DFT results

wurtzite AlN with Ca on 8.33% of the cation sites and Ti on 8.33% of the cation sites (stress-free, one quasi-random Al40Ca4Ti4N48 cell, uniform polarization reversal through the layered hexagonal structure) was studied in r²SCAN+rVV10, where its saddle-point volume per cation site equals 20.82 Å3, its axial ratio c/a of the saddle-point configuration equals 1.288 and its theoretical electronic band gap (at the transition state) equals 1.50 eV.
polar orthorhombic (Pca21) ZrO2 with Mg on 3.12% of the cation sites and compensating vacancies on 1.56% of the O sites ((001) film at +3% biaxial strain, one quasi-random Zr31MgO63 cell, uniform polarization reversal with oxygen crossing the cation planes, through Pbcm) was studied in r²SCAN+rVV10, where its saddle-point volume per cation site equals 34.16 Å3 and its theoretical electronic band gap (at the transition state) equals 3.34 eV.
Within r²SCAN+rVV10, Sr-doped polar orthorhombic HfO2 (Pca2₁) with Sr on 3.12% of cation sites and charge-compensating vacancies on 1.56% of O sites ((001)-oriented film at 0% epitaxial strain, biaxial, one Hf31SrO63 special quasirandom structure, uniform switching in which polar layers become spacers and vice versa) (remark: the band's highest image may be no saddle) is found to have a saddle-point volume per cation site of 33.40 Å3 and a theoretical electronic band gap (at the transition state) of 4.47 eV.
Within r²SCAN+rVV10, w-AlN:Sc with Sc at 25% of cation sites, filling adjacent (0001) cation layers successively (fully relaxed Al36Sc12N48 supercell) is found to have a V per cation of 22.63 Å3, a c/a ratio of 1.606 and a mean dimensionless internal parameter, u of 0.3819.
antipolar orthorhombic (Pbca) HfO2 (clamped to the polar phase's (001) plane at +1% biaxial strain, in its own lowest orientation) was studied in r²SCAN+rVV10, where its V per cation equals 33.18 Å3 and its σin-plane, mean (+ tensile, − compressive) equals 3.8 GPa.
Within r²SCAN+rVV10, cation-codoped polar orthorhombic HfO2 containing Sc (6.25% of cation sites) and Ta (6.25% of cation sites) (0 GPa, one Hf28Sc2Ta2O64 quasirandom supercell, spatially uniform +P to −P switching, cross-plane oxygen motion through Pbcm) is found to have a saddle-point volume per cation site of 32.15 Å3 and a theoretical electronic band gap (at the transition state) of 4.26 eV.
tetragonal (P42/nmc) HfO2 with Ce on 6.25% of the cation sites (clamped to the polar phase's (111) plane at 0% biaxial strain, in its own lowest orientation, one quasi-random Hf30Ce2O64 cell) was studied in r²SCAN+rVV10, where its V per cation equals 33.44 Å3 and its σin-plane, mean (+ tensile, − compressive) equals 0.2 GPa.
Within r²SCAN+rVV10, hexagonal AlN (layered, sheets fixed flat) with an average B cation-site occupancy of 25% and the dopants limited to every second layer perpendicular to c (fully relaxed Al36B12N48 supercell) is found to have a V per cation of 18.46 Å3 and a c/a ratio of 1.237.